| Compound | Space group | Case | Method | Nearest-neighbor distance averaged over all atoms [Å] | z_max − z_min of the slab's atomic positions [Å] | Shortest interatomic distance d_min [Å] |
|---|---|---|---|---|---|---|
| marcasite-type RuAs2 | Pnnm | (100) surface, 5.5 Å film | DFT-PBE | 2.376 | 4.584 | 2.360 |
| Ti2HfCN2 | I4/mmm | (110) surface, 6.6 Å film | DFT-PBE | 2.104 | 4.616 | 2.009 |
| Pb | Fm-3m | (001) surface, 7.4 Å film | DFT-PBEsol | 3.453 | 4.833 | 3.453 |
| Au3AgIn | P3m1 | (11-20) surface, 4.6 Å film | DFT-PBE | 2.797 | 2.794 | 2.774 |